Calculated properties

Formula & Space group & Theory & Remark & Result \\
\hline
FeTiO$_{3}$ & #9 & r2SCAN+U and HSE06 & signs depend on the cell's orientation & piezoelectric coefficient e31 0.99 C/m2; piezoelectric coefficient e32 1.10 C/m2; piezoelectric coefficient e33 2.12 C/m2; piezoelectric coefficient e35 0.08 C/m2 \\
Ba$_{2}$Co(AsO$_{4}$)$_{2}$ & #2 & r2SCAN+U & - & highest phonon frequency ω$_{max}$ 892 cm^-1; highest zone-center longitudinal optical phonon frequency 892 cm^-1; average phonon frequency 344 cm^-1; Debye characteristic temperature from the first moment of the phonon spectrum 661 K; maximum phonon gap width Δω$_{max}$ 265 cm^-1; ZPE 64.1 meV per atom \\